{"formula": "supported Ti cluster of 2 atoms on α-SiO₂(101) (cristobalite) with 4.9 single SiOH/nm²", "case": "lowest-energy isomer identified, without surface reaction", "xc": "HSE06+D3(BJ)//r2SCAN+rVV10", "remark": "the same calculation in r2SCAN+rVV10 missed its lab check; may include a change of the surface itself; an atom lies within the surface; rests on an intact structure that is metastable against reacting with the surface; the flat form isn't level", "energy released per atom when isolated adatoms aggregate into the cluster (positive if exothermic) [eV]": 1.12, "single-atom removal energy, referenced to an isolated adatom on the surface [eV]": 2.23, "mean adsorption energy per atom relative to free atoms (positive = exothermic) [eV]": 2.12}
{"formula": "the gas-phase ligand exchange Pt(CH3)3Cp + AlH3 → PtH(CH3)2Cp + AlH2(CH3)", "xc": "ωB97X-D3(BJ)", "new Pt–H bond length in the first product [Å]": 1.54, "Mayer bond index for the Pt-H bond formed in the first product": 0.86, "Pt Hirshfeld charge (first product) [e]": 0.42, "d(Al–C) of the new bond in the second product [Å]": 1.95, "MBO of the newly formed Al–C bond in product 2": 1.07, "charge on the aluminum centre in the second product by Hirshfeld partitioning [e]": 0.52}